| Formula | System | Method | Remark | Result |
|---|---|---|---|---|
| rhombohedral MoS2 | Er at the Mo position | DD-RSH-CAM | a charge may not be stable; this method missed its lab check; 4f levels left out | transition level above valence band (-2/-3) 1.16 eV; transition level below conduction band (-2/-3) 0.16 eV |
| reaction of H2SO5 with Si(OH)F-Si in aqueous solution (Si-Si bond oxidation, (100)-like edge of a Si10 cage cluster capped with H) | 3 further explicit waters, etchant at 1 mol/L, its parts already together, multistep oxidation | ωB97M-V/SMD//B3LYP-D4 | this method missed its lab check; a lower path may exist | Gibbs energy barrier at 25 °C (largest rise from the reactants or any minimum reached first) 70.2 kJ/mol; log10 of the Eyring rate per bond in s⁻¹ (25 °C, 1 mol/L of preassociated etchant) 0.5 |
| amorphous phase of In-Ga-Zn-O with 2:1:3 cation stoichiometry | In atom (bonded to 5 O and 1 H; to 6 O without the defect; 1.99 Å from the defect) at an O vacancy holding two H (charge +2; as one H on metal and a hydroxyl; the missing O was bonded to 2 In and 2 Zn; nearest metals In at 2.1 Å, In at 2.2 Å, Zn at 2.6 Å, Zn at 3.1 Å and Zn at 3.2 Å) | LAK on r²SCAN geometries | such values missed their lab check, which had only other elements; a learned potential made the glass | quadrupole coupling C_Q of ¹¹⁵In -163 MHz |
| bare (110)-oriented molybdenum surface | C atom (bonded to H and 2 C, and to 2 Mo of the surface; one of 3 alike) of intact adsorbed MgCp2, coverage 0.89 per nm² | PBEsol ΔSCF on r²SCAN+rVV10 geometries | its lab check passed, but had no case like this; partly dissociated, with a bond stretched by over 18% | core-level C 1s binding energy (from the Fermi level, calibrated to one measured line) 284.28 eV |